Computed values

| formula | space group | theory | electron-phonon resistivity at 300 K [μΩ·cm] |
|---|---|---|---|
| Ca₃N | P-3m1, #164 | PBEsol | 10 |
| LaMgPd | P-62m, #189 | r2SCAN | 66 |
| BaAg₂GaAs | I4mm, #107 | PBEsol | 23 |
| Zr₂SiSb₃ | P-4m2, #115 | PBEsol | 27 |
| NbAlB₄ | P6/mmm, #191 | r2SCAN | 8 |
| YCu2Si2 | I4/mmm | r2SCAN | 10 |
| ThGeS | I4/mmm, #139 | PBEsol | 20 |
| Ca₂N | R-3m, #166 | r2SCAN | 10 |
| NaPdH | P4/mmm | PBEsol | 6 |
| TaS | P-6m2, #187 | PBEsol | 20 |
| ThSi | Fm-3m, #225 | r2SCAN | 31 |
| Zr₆RuSb₂ | P-62m, #189 | r2SCAN | 123 |
| Ca₂MgCd | P4/mmm, #123 | PBEsol | 13 |
| Y2CCl | R-3m | r2SCAN | 35 |
| Y₂ZnH₂ | I4/mmm, #139 | PBEsol | 26 |
| Mg₂In | P-62m, #189 | PBEsol | 12 |
| CaYNiH₅ | I4mm, #107 | PBEsol | 11 |
| Ni₃Zn₅ | P4/mmm, #123 | r2SCAN | 7 |
| Sc₂Mg₃Cd₃ | R3m, #160 | r2SCAN | 13 |
| Y₂PoS | R-3m, #166 | PBEsol | 58 |
| CaNi₂P₂ | I4/mmm, #139 | r2SCAN | 14 |
| 211 MAX phase Zr₂AlC | - | PBEsol | 20 |
| LiMg₂Pt₂Sb₂ | P-4m2, #115 | r2SCAN | 14 |
| Li₅Sb | P6/mmm, #191 | r2SCAN | 23 |